At the r2SCAN with HSE06 band edges level, a B vacancy in Ba₃(BO₃)P [P6₃/mmc, #194] (at the chemical potential limit most favorable to the defect) (remark: further charges may be stable) shows a formation energy at the VBM for charge state +1 of 7.84 eV, a formation energy at the VBM for charge state -1 of 7.63 eV, a formation energy at the VBM for charge state -2 of 7.77 eV and a formation energy at the VBM for charge state -3 of 8.79 eV.
At the r2SCAN with HSE06 band edges level, a Ca vacancy in dolomite (CaMg(CO₃)₂) (at the chemical potential limit most favorable to the defect) shows a formation energy at the VBM for charge state +2 of 3.22 eV, a formation energy at the VBM for charge state -1 of 4.82 eV and a formation energy at the VBM for charge state -2 of 7.59 eV.